Simulation summary

formula & symmetry & system & method & e²qQ/h of ⁷³Ge [MHz] & local spin population from Voronoi analysis [electrons] \\
\hline
rutile GeO2 & P42/mnm & Si on Ge's site next to a vacancy of Ge, charge -3, spin 1/2, about C1 symmetry, nucleus: Ge with 6 O at 1.77 to 1.95 Å, 3.55 Å from the atom with the most spin & PBEsol on HSE06 geometries & 43.7 & 0.000 \\